Simulation summary

Compound & Space group & Case & Theory & Remark & Net p spin on the atom (in its PAW sphere) [electrons] \\
\hline
α-quartz SiO2 & P3221 & N on O's site next to interstitial Na, charge -1, spin 1/2, about C1 symmetry, nucleus: O with 2 Si at 1.59 to 1.71 Å, 1.71 Å from the atom with the most spin & HSE & this charge is never the stable one & 0.081 \\
c-boron nitride & - & C$_{N}$–v$_{B}$ pair, charge -1, spin 1/2, about Cs symmetry, nucleus: N with 3 B at 1.48 to 1.50 Å, 2.76 Å from the atom with the most spin & HSE & - & -0.034 \\